amorphous In-Ga-Zn oxide (In:Ga:Zn = 2:1:3), O atom (bonded to 1 In, 2 Ga and 1 Zn; 2.94 Å from the defect) at interstitial H (charge +1; as a hydroxyl; nearest metals Zn at 2.4 Å, Zn at 2.5 Å, In at 2.5 Å, Ga at 2.7 Å and In at 2.7 Å)
functional: LAK on r2SCAN geometries
remark: such values missed their lab check; a learned potential made the glass; includes a lasting rearrangement of the glass
NQCC C_Q for ¹⁷O: 2.17 MHz

TiO2 (anatase, 24 f.u.) with 2 of the Ti sites occupied by In and 1 of the O sites vacant, most stable arrangement identified, cell fully relaxed at 0 GPa
functional: HSE06 on r2SCAN+rVV10 geometries
remark: the same calculation in r2SCAN+rVV10 missed its lab check; the rutile cell can't hold a distortion that may lower it; these methods wrongly put other TiO2 phases below rutile
ΔE_tot w.r.t. the rutile-type phase: -72.5 meV per formula unit